{"compound": "MoPt2", "space_group": "Immm", "system": "uniaxially strained by -1% along [100]", "method": "r2SCAN", "d_max from Mo to its first coordination shell [Å]": 2.796, "mean strain normal to the load axis [%]": 0.276}
{"compound": "MoP2", "space_group": "Cmc21", "system": "(100) plane strained biaxially by -2%", "method": "r2SCAN", "d_max from Mo to its first coordination shell [Å]": 2.485, "strain perpendicular to the (100) plane [%]": 1.368}
{"compound": "beta-ZrMo2O8", "system": "uniaxially strained by -0.8% along [010]", "method": "r2SCAN", "d_max from Mo to its first coordination shell [Å]": 2.054, "mean strain normal to the load axis [%]": 0.214}
{"compound": "Mo3S2SeTe3", "space_group": "Cm", "system": "P = 4 GPa", "method": "r2SCAN+D3(BJ)", "d_max from Mo to its first coordination shell [Å]": 2.708, "volume change [%]": -7.196}
{"compound": "WMo3Te8", "space_group": "Imm2", "method": "r2SCAN+rVV10", "d_max from Mo to its first coordination shell [Å]": 2.724}
{"compound": "β-MoB", "space_group": "Cmcm", "method": "r2SCAN", "d_max from Mo to its first coordination shell [Å]": 2.514}
{"compound": "Nb5Mo", "space_group": "Cmmm", "system": "-2.4% uniaxial strain along [010]", "method": "r2SCAN", "d_max from Mo to its first coordination shell [Å]": 2.876, "mean strain normal to the load axis [%]": 0.699}
{"compound": "HfMoGe", "space_group": "Pnma", "method": "r2SCAN", "d_max from Mo to its first coordination shell [Å]": 2.748}